Formula & Symmetry & System & Method & Remark & Result & experiment \\
\hline
CsLa$_2$PS$_2$ & R$\bar{3}$m & - & r2SCAN+rVV10 & - & total magnetic moment per atom 0.00 μ_B/atom & - \\
Ge$_7$As & P$\bar{3}$m1 & - & r2SCAN+rVV10 & - & K$_0$ 67 GPa & - \\
SnGe4O(AsO4)6 & R-3 & - & G0W0@r2SCAN & - & bandgap calculated with G0W0 6.03 eV & - \\
ZrTa$_2$N & P4/nmm & - & r²SCAN & - & mean atomic volume 15.4 Å3/atom & - \\
Cs$_2$Cd$_3$Te$_4$(010) & Ibam & - & r2SCAN+rVV10 & - & surface energy σ 0.32 J/m2 & - \\
AgMg$_4$In$_4$SnTe$_{12}$ & C2 & - & r2SCAN+rVV10 & - & total magnetic moment per atom 0.00 μ_B/atom & - \\
AuVMoO$_6$ & P2$_1$/m & - & r2SCAN+U & - & total magnetic moment per atom 0.00 μ_B/atom & - \\
Tl$_4$BaV$_2$O$_8$ & R$\bar{3}$m & - & r²SCAN & - & calculated E$_g$^dir 3.23 eV & - \\
CsTi$_2$(PO$_4$)$_3$ & R$\bar{3}$c & - & HSE06 & - & total magnetic moment per atom 0.00 μ_B/atom & - \\
SnGe$_2$O$_4$ & P4$_2$/mbc & - & r²SCAN & - & total magnetic moment per atom 0.00 μ_B/atom & - \\
Cs$_2$Sb$_3$As$_3$Te & P$\bar{1}$ & - & r2SCAN+rVV10 & - & formation energy from the elements -0.34 eV atom⁻¹ & - \\
GaAsSe & Pbam & hydrogen in an interstitial position & r2SCAN+rVV10, against HSE06's band edges & - & deepest defect level measured from the nearest band edge 0.72 eV; donor level below the CBM 0.72 eV; defect acceptor level above the valence band edge 1.15 eV; formation energy of interstitial H⁺ with the Fermi level at the valence band maximum 0.50 eV & - \\
La$_2$WN$_3$ & Immm & neutral nitrogen vacancy, nitrogen chemical potential at its upper limit & r²SCAN & - & energy of formation 2.63 eV & - \\
ScGa2AlO6 & Pna21 & - & PBE0 & without LO-TO splitting & ω$_{max}$(Γ) 806 cm^-1 & - \\
WC-type VN & P-6m2 & - & LDA & - & formation energy from the elements -1.59 eV atom⁻¹ & VN (face centred cubic, Fm-3m): formation enthalpy = -218 kJ/mol \\
norsethite barium magnesium carbonate & R$\bar{3}$m & temperature: 1620 & PET-MAD corrected by r2SCAN, by classical dynamics at 300 K & - & coefficient of linear thermal expansion (CLTE) at 300 K from MD simulations using a DFT-corrected machine-learning potential 16.0 10⁻⁶/K & - \\